We ran r2SCAN on the La-Mg-Ag compound LaMg4Ag2 (P4_2/mnm) and found that its 300 K resistivity of 8-nm-wide square nanowires from r2SCAN, corrected for spin-orbit interaction where applicable is 32.5 μΩ cm, its electron Drude lifetime τD at T = 300 K from r2SCAN, with spin–orbit correction if any is 13.6 fs, its phonon contribution to the resistivity at 77 K from Ziman's formula with the r2SCAN functional and any spin-orbit coupling (SOC) correction is 5.21 μΩ cm, its ωp (r2SCAN + SOC correction, if any) is 3.68 eV, its temperature coefficient of the phonon-limited resistivity at 300 K (r2SCAN, with any spin-orbit correction) is 0.352 % per K and its resistivity anisotropy ρ_max/ρ_min (r2SCAN, with any spin-orbit correction) is 1.66. We ran r2SCAN on Sc2B3C2 (Cmmm) and found that its 300 K resistivity of 8-nm-wide square nanowires from r2SCAN, corrected for spin-orbit interaction where applicable is 30.9 μΩ cm, its electron Drude lifetime τD at T = 300 K from r2SCAN, with spin–orbit correction if any is 9.9 fs, its phonon contribution to the resistivity at 77 K from Ziman's formula with the r2SCAN functional and any spin-orbit coupling (SOC) correction is 1.13 μΩ cm, its ωp (r2SCAN + SOC correction, if any) is 4.78 eV, its temperature coefficient of the phonon-limited resistivity at 300 K (r2SCAN, with any spin-orbit correction) is 0.478 % per K and its ρ_max/ρ_min over crystal directions is 1.50. We ran r2SCAN on BaCaAg3 (Cmcm) and found that its 300 K resistivity of 8-nm-wide square nanowires from r2SCAN, corrected for spin-orbit interaction where applicable is 25.2 μΩ cm, its electron Drude lifetime τD at T = 300 K from r2SCAN, with spin–orbit correction if any is 16.7 fs, its phonon contribution to the resistivity at 77 K from Ziman's formula with the r2SCAN functional and any spin-orbit coupling (SOC) correction is 4.09 μΩ cm, its ωp (r2SCAN + SOC correction, if any) is 3.96 eV, its temperature coefficient of the phonon-limited resistivity at 300 K (r2SCAN, with any spin-orbit correction) is 0.342 % per K and its resistivity anisotropy ρ_max/ρ_min (r2SCAN, with any spin-orbit correction) is 1.73. When Ba3LaO4 (C2/m) is calculated with r2SCAN, the 300 K resistivity of 8-nm-wide square nanowires from r2SCAN, corrected for spin-orbit interaction where applicable is 58.9 μΩ cm, the electron Drude lifetime τD at T = 300 K from r2SCAN, with spin–orbit correction if any is 11.9 fs, the phonon contribution to the resistivity at 77 K from Ziman's formula with the r2SCAN functional and any spin-orbit coupling (SOC) correction is 4.10 μΩ cm, the ωp (r2SCAN + SOC correction, if any) is 3.52 eV, the temperature coefficient of the phonon-limited resistivity at 300 K is 0.385 % per K and the resistivity anisotropy ρ_max/ρ_min (r2SCAN, with any spin-orbit correction) is 1.19. When Ti6CN2 (P4_2/mnm) is calculated with r2SCAN, the 300 K resistivity of 8-nm-wide square nanowires from r2SCAN, corrected for spin-orbit interaction where applicable is 29.5 μΩ cm, the electron Drude lifetime τD at T = 300 K from r2SCAN, with spin–orbit correction if any is 14.6 fs, the phonon contribution to the resistivity at 77 K from Ziman's formula with the r2SCAN functional and any spin-orbit coupling (SOC) correction is 2.00 μΩ cm, the ωp (r2SCAN + SOC correction, if any) is 3.40 eV, the temperature coefficient of the phonon-limited resistivity at 300 K (r2SCAN, with any spin-orbit correction) is 0.440 % per K and the resistivity anisotropy ρ_max/ρ_min (r2SCAN, with any spin-orbit correction) is 1.84. When YB2C2 (P4/mbm) is calculated with r2SCAN, the 300 K resistivity of 8-nm-wide square nanowires from r2SCAN, corrected for spin-orbit interaction where applicable is 34.7 μΩ cm, the Drude relaxation time at 300 K is 10.6 fs, the phonon contribution to the resistivity at 77 K from Ziman's formula with the r2SCAN functional and any spin-orbit coupling (SOC) correction is 1.11 μΩ cm, the unscreened plasma frequency ωp from the r²SCAN functional is 5.22 eV, the temperature coefficient of the phonon-limited resistivity at 300 K (r2SCAN, with any spin-orbit correction) is 0.482 % per K and the resistivity anisotropy ρ_max/ρ_min (r2SCAN, with any spin-orbit correction) is 1.03. We ran r2SCAN on the scandium zirconium nitride ScZr4N5 (I4/m) and found that its 300 K resistivity of 8-nm-wide square nanowires from r2SCAN, corrected for spin-orbit interaction where applicable is 19.4 μΩ cm, its Drude relaxation time at 300 K is 6.16 fs, its phonon contribution to the resistivity at 77 K from Ziman's formula with the r2SCAN functional and any spin-orbit coupling (SOC) correction is 1.17 μΩ cm, its unscreened plasma frequency ωp from the r²SCAN functional is 7.23 eV, its temperature coefficient of the phonon-limited resistivity at 300 K (r2SCAN, with any spin-orbit correction) is 0.444 % per K and its resistivity anisotropy ρ_max/ρ_min (r2SCAN, with any spin-orbit correction) is 1.27. When Nb2VC2 (C2/m) is calculated with r2SCAN, the 300 K resistivity of 8-nm-wide square nanowires from r2SCAN, corrected for spin-orbit interaction where applicable is 37.9 μΩ cm, the Drude relaxation time at 300 K is 12.6 fs, the phonon contribution to the resistivity at 77 K from Ziman's formula with the r2SCAN functional and any spin-orbit coupling (SOC) correction is 2.40 μΩ cm, the unscreened plasma frequency ωp from the r²SCAN functional is 3.84 eV, the temperature coefficient of the phonon-limited resistivity at 300 K (r2SCAN, with any spin-orbit correction) is 0.435 % per K and the resistivity anisotropy ρ_max/ρ_min (r2SCAN, with any spin-orbit correction) is 1.54. When the calcium rhodium silicide CaRh2Si2 (I4/mmm) is calculated with r2SCAN, the 300 K resistivity of 8-nm-wide square nanowires from r2SCAN, corrected for spin-orbit interaction where applicable is 22.6 μΩ cm, the electron Drude lifetime τD at T = 300 K from r2SCAN, with spin–orbit correction if any is 21.4 fs, the phonon contribution to the resistivity at 77 K from Ziman's formula with the r2SCAN functional and any spin-orbit coupling (SOC) correction is 1.10 μΩ cm, the ωp (r2SCAN + SOC correction, if any) is 4.60 eV, the temperature coefficient of the phonon-limited resistivity at 300 K (r2SCAN, with any spin-orbit correction) is 0.402 % per K and the ρ_max/ρ_min over crystal directions is 1.63. We ran r2SCAN on Ti3Rh2In3 (P-62m) (spin-orbit: if heavy) and found that its 300 K resistivity of 8-nm-wide square nanowires from r2SCAN, corrected for spin-orbit interaction where applicable is 38.9 μΩ cm. We ran r2SCAN on Zr12AgAl3 (P4/mmm) and found that its 300 K resistivity of 8-nm-wide square nanowires from r2SCAN, corrected for spin-orbit interaction where applicable is 106.0 μΩ cm, its electron Drude lifetime τD at T = 300 K from r2SCAN, with spin–orbit correction if any is 5.8 fs, its phonon-limited electrical resistivity at 77 K from the Ziman formula is 16.00 μΩ cm, its ωp (r2SCAN + SOC correction, if any) is 3.06 eV, its temperature coefficient of the phonon-limited resistivity at 300 K (r2SCAN, with any spin-orbit correction) is 0.354 % per K and its resistivity anisotropy ρ_max/ρ_min (r2SCAN, with any spin-orbit correction) is 1.08. We ran r2SCAN on Ti3PN (Cmcm) and found that its 300 K resistivity of 8-nm-wide square nanowires from r2SCAN, corrected for spin-orbit interaction where applicable is 35.7 μΩ cm, its electron Drude lifetime τD at T = 300 K from r2SCAN, with spin–orbit correction if any is 16.0 fs, its phonon contribution to the resistivity at 77 K from Ziman's formula with the r2SCAN functional and any spin-orbit coupling (SOC) correction is 2.17 μΩ cm, its ωp (r2SCAN + SOC correction, if any) is 3.07 eV, its temperature coefficient of the phonon-limited resistivity at 300 K (r2SCAN, with any spin-orbit correction) is 0.439 % per K and its resistivity anisotropy ρ_max/ρ_min (r2SCAN, with any spin-orbit correction) is 2.43. We ran r2SCAN on the La-Pd-In compound La2Pd2In (P4/mbm) and found that its 300 K resistivity of 8-nm-wide square nanowires from r2SCAN, corrected for spin-orbit interaction where applicable is 67.9 μΩ cm, its electron Drude lifetime τD at T = 300 K from r2SCAN, with spin–orbit correction if any is 7.1 fs, its phonon contribution to the resistivity at 77 K from Ziman's formula with the r2SCAN functional and any spin-orbit coupling (SOC) correction is 12.33 μΩ cm, its ωp (r2SCAN + SOC correction, if any) is 3.48 eV, its temperature coefficient of the phonon-limited resistivity at 300 K (r2SCAN, with any spin-orbit correction) is 0.342 % per K and its resistivity anisotropy ρ_max/ρ_min (r2SCAN, with any spin-orbit correction) is 1.11. We ran r2SCAN on the Sc-Mg-Ag compound Sc2Mg2Ag (I4/mmm) and found that its 300 K resistivity of 8-nm-wide square nanowires from r2SCAN, corrected for spin-orbit interaction where applicable is 36.3 μΩ cm, its electron Drude lifetime τD at T = 300 K from r2SCAN, with spin–orbit correction if any is 9.4 fs, its phonon contribution to the resistivity at 77 K from Ziman's formula with the r2SCAN functional and any spin-orbit coupling (SOC) correction is 6.31 μΩ cm, its ωp (r2SCAN + SOC correction, if any) is 4.09 eV, its temperature coefficient of the phonon-limited resistivity at 300 K is 0.349 % per K and its resistivity anisotropy ρ_max/ρ_min (r2SCAN, with any spin-orbit correction) is 1.58. We ran r2SCAN on the lanthanum gallium germanide La3Ga4Ge4 (P2/m) and found that its 300 K resistivity of 8-nm-wide square nanowires from r2SCAN, corrected for spin-orbit interaction where applicable is 79.9 μΩ cm, its electron Drude lifetime τD at T = 300 K from r2SCAN, with spin–orbit correction if any is 20.2 fs, its phonon contribution to the resistivity at 77 K from Ziman's formula with the r2SCAN functional and any spin-orbit coupling (SOC) correction is 7.44 μΩ cm, its unscreened plasma frequency ωp from the r²SCAN functional is 2.45 eV, its temperature coefficient of the phonon-limited resistivity at 300 K (r2SCAN, with any spin-orbit correction) is 0.351 % per K and its resistivity anisotropy ρ_max/ρ_min (r2SCAN, with any spin-orbit correction) is 3.49. When the La-Pd-Cu compound La2Pd4Cu3 (Cmce) is calculated with r2SCAN, the 300 K resistivity of 8-nm-wide square nanowires from r2SCAN, corrected for spin-orbit interaction where applicable is 63.0 μΩ cm, the electron Drude lifetime τD at T = 300 K from r2SCAN, with spin–orbit correction if any is 14.0 fs, the phonon contribution to the resistivity at 77 K from Ziman's formula with the r2SCAN functional and any spin-orbit coupling (SOC) correction is 8.03 μΩ cm, the ωp (r2SCAN + SOC correction, if any) is 3.00 eV, the temperature coefficient of the phonon-limited resistivity at 300 K is 0.345 % per K and the resistivity anisotropy ρ_max/ρ_min (r2SCAN, with any spin-orbit correction) is 1.02.